Simulation summary

According to HSE06, tetragonal IrIn6 (P4/mmm) ((110) biaxial strain, ε = -1.5%) has a density of states within about 0.2 eV of the Fermi energy of 0.419 states/eV per atom, an E(ε) − E(0) of 2.914 meV/atom and a mean in-plane stress σ∥ (positive = tensile) of -1.496 GPa.